Compound  Space group  System  Functional  Remark  Energy of formation [eV]
HfZrGe2O8  Pm  neutral O vacancy (site 6 of 8), 24-atom cell, from the pure elements  LAK  doubtful: it includes the strain energy of another functional's geometry  5.06